NbMnAu2 in No. 123, neutral Nb_i defect, 32-atom supercell, referenced to the pure elements
functional: DFT-PBEsol
remark: doubtful
E_f: 3.83 eV

FePt4Pd4 in No. 139, neutral Va_Pd defect, 27-atom supercell, referenced to the pure elements
functional: PET-OMat-S (machine-learned potential)
E_f: 1.42 eV

HfSn3S6Se2 in No. 12, neutral F_i defect, 24-atom supercell, referenced to the pure elements
functional: DFT-PBEsol
E_f: -2.43 eV

Fe5Co2Ni in Pm, neutral Ni vacancy, 32-atom cell, from the pure elements
functional: DFT-HSE06
remark: doubtful: it includes the strain energy of another functional's geometry
E_f: 1.84 eV

MnPt8 in No. 139, neutral Mn_Pt defect (next to 1 Mn and 11 Pt), Pt-rich limit, 27-atom supercell
functional: r2SCAN+rVV10
remark: doubtful: it includes the strain energy of another functional's geometry
E_f: 0.70 eV

La2Cu2GeSn in No. 187, neutral Va_La defect, 24-atom supercell, referenced to the pure elements
functional: DFT-HSE06
remark: doubtful: it includes the strain energy of another functional's geometry
E_f: 4.55 eV

Sc4TiAs5 in No. 87, neutral Va_Sc defect, 40-atom supercell, referenced to the pure elements
functional: DFT (LDA)
remark: doubtful: it includes the strain energy of another functional's geometry
E_f: 4.63 eV

Tl2HgSiSe4 in No. 121, neutral Va_Tl defect, 32-atom supercell, referenced to the pure elements
functional: r2SCAN+SOC
remark: doubtful: it includes the strain energy of another functional's geometry
E_f: 1.34 eV

In2BiSbTe4 in No. 10, neutral Va_Bi defect, 32-atom supercell, referenced to the pure elements
functional: DFT-r2SCAN
remark: doubtful
E_f: 0.12 eV

Na2CrO4 in I-42m, neutral Cr vacancy, 28-atom cell, from the pure elements
functional: DFT (LDA)
remark: doubtful: it includes the strain energy of another functional's geometry
E_f: 14.78 eV

ordered Ba1.5Ca0.5Mg in No. 123, neutral Va_Ba defect (8-fold site), 24-atom supercell, referenced to the pure elements
functional: r2SCAN+SOC
remark: doubtful: it includes the strain energy of another functional's geometry
E_f: 1.64 eV

ordered Ga0.625Al0.375Sb in No. 8, neutral Va_Sb defect (site 7 of 8), 48-atom supercell, referenced to the pure elements
functional: DFT (LDA)
remark: doubtful: it includes the strain energy of another functional's geometry
E_f: 3.23 eV

Ta5Al3 in No. 69, neutral Va_Al defect (9-fold site), Al-rich limit, 32-atom supercell
functional: DFT-r2SCAN
E_f: 2.75 eV

Ti2RuAl3 in No. 194, neutral Va_Ti defect, 36-atom supercell, referenced to the pure elements
functional: optPBE-vdW
remark: doubtful: it includes the strain energy of another functional's geometry
E_f: 2.47 eV

Nb2WTiC4 in R3m, neutral C vacancy (next to 6 Nb), 32-atom cell, from the pure elements
functional: DFT-HSE06
remark: doubtful: it includes the strain energy of another functional's geometry
E_f: 0.25 eV

KBiSe2 in No. 160, neutral Va_Se defect (site 1 of 2), 28-atom supercell, referenced to the pure elements
functional: SevenNet-l3i5+D3(BJ) (machine-learned potential)
E_f: 1.88 eV

ordered Si0.5Ge0.25Sn0.25 in No. 1, neutral Cu_i defect, 32-atom supercell, referenced to the pure elements
functional: BEEF-vdW
remark: doubtful: it includes the strain energy of another functional's geometry
E_f: 1.08 eV

SrLaAg2Ge2 in No. 164, neutral Va_Ag defect, 24-atom supercell, referenced to the pure elements
functional: r2SCAN+SOC
remark: doubtful: it includes the strain energy of another functional's geometry
E_f: 1.06 eV

Ti5Ru6Al in No. 71, neutral C_i defect, 24-atom supercell, referenced to the pure elements
functional: optB88-vdW
remark: doubtful: it includes the strain energy of another functional's geometry
E_f: 2.15 eV

V7Rh in No. 229, neutral Va_V defect (next to 2 Rh and 6 V), Rh-rich limit, 32-atom supercell
functional: DFT-PBEsol
E_f: 2.77 eV

InGa5AlAs7 in R3m, neutral As vacancy (site 1 of 7), 42-atom cell, from the pure elements
functional: r2SCAN+D3(BJ)-ATM
remark: doubtful: it includes the strain energy of another functional's geometry
E_f: 3.81 eV

DyAl3C3 in No. 194, neutral Va_C defect (5-fold site), 42-atom supercell, referenced to the pure elements
functional: DFT-r2SCAN
remark: doubtful: it includes the strain energy of another functional's geometry
E_f: 1.78 eV

Fr2RbBiF6 in No. 225, neutral Fr_Rb defect, 40-atom supercell, referenced to the pure elements
functional: DFT-PBEsol
remark: doubtful: the cell isn't fully relaxed
E_f: 0.87 eV

In3NP2 in P3m1, neutral In vacancy (next to 1 N), under +0.8% of biaxial strain in the (0001) plane ({111} on the underlying cubic axes), 24-atom cell, from the pure elements
functional: DFT-PBEsol
remark: doubtful
E_f: 3.71 eV